First-principles data

LaAgCdAs2 in P3m1 by PET-OMat-S (machine-learned potential) -> c44 16.15 GPa, Poisson's ratio ν_H in the Hill approximation 0.314, longitudinal sound speed in the polycrystalline material 3.755 km s⁻¹, polycrystalline transverse sound velocity 1.955 km s⁻¹, Debye temperature Θ_D from the average sound velocity 223.6 K
FeNaO6Cl in P312 by MACE-MPA-0+D3(BJ) (machine-learned potential) (remark: doubtful: it relaxed to a cell whose proportions differ from the given one's by over 8%) -> c44 21.65 GPa, Poisson's ratio ν_H in the Hill approximation 0.298, longitudinal sound speed in the polycrystalline material 5.436 km s⁻¹, polycrystalline transverse sound velocity 2.916 km s⁻¹, Debye temperature Θ_D from the average sound velocity 425.9 K
LiLuC in F-43m by GGA-PBEsol -> c44 34.91 GPa, Poisson's ratio ν_H in the Hill approximation 0.274, longitudinal sound speed in the polycrystalline material 4.736 km s⁻¹, polycrystalline transverse sound velocity 2.642 km s⁻¹, Debye temperature Θ_D from the average sound velocity 365.6 K
HgCd2SSe2 in P3m1 by Stillinger-Weber (force field) -> c44 26.59 GPa, Poisson's ratio ν_H in the Hill approximation 0.278, longitudinal sound speed in the polycrystalline material 3.870 km s⁻¹, polycrystalline transverse sound velocity 2.147 km s⁻¹, Debye temperature Θ_D from the average sound velocity 237.8 K
Y2CuZnAs2O2 in P-4m2 by MACE-MPA-0 (machine-learned potential) -> c44 28.38 GPa, Poisson's ratio ν_H in the Hill approximation 0.324, longitudinal sound speed in the polycrystalline material 4.867 km s⁻¹, polycrystalline transverse sound velocity 2.483 km s⁻¹, Debye temperature Θ_D from the average sound velocity 323.9 K
Zn2Cd2S3Te in P3m1 by PET-OMAD-S (machine-learned potential) -> c44 15.80 GPa, Poisson's ratio ν_H in the Hill approximation 0.353, longitudinal sound speed in the polycrystalline material 4.016 km s⁻¹, polycrystalline transverse sound velocity 1.913 km s⁻¹, Debye temperature Θ_D from the average sound velocity 222.4 K
V4CP2N in P-3m1 by PET-OMat-S (machine-learned potential) -> c44 162.6 GPa, Poisson's ratio ν_H in the Hill approximation 0.256, longitudinal sound speed in the polycrystalline material 8.264 km s⁻¹, polycrystalline transverse sound velocity 4.731 km s⁻¹, Debye temperature Θ_D from the average sound velocity 701.1 K
Ag2Cu3Ni in P-3m1 by EAM (force field) -> c44 29.56 GPa, Poisson's ratio ν_H in the Hill approximation 0.377, longitudinal sound speed in the polycrystalline material 4.113 km s⁻¹, polycrystalline transverse sound velocity 1.828 km s⁻¹, Debye temperature Θ_D from the average sound velocity 255.2 K